First-principles data

Cr$_{2}$O$_{3}$ (bulk) (space group R-3c), etch reaction 1/2 Cr2O3(s) + 3 Hacac(g) → Cr(acac)3(g) + 1.5 H2O(g); rev-vdW-DF2//r2SCAN+rVV10 (remark: only r2SCAN+rVV10 has a lab check's verdict); overall energy of reaction per atom etched: -0.31 eV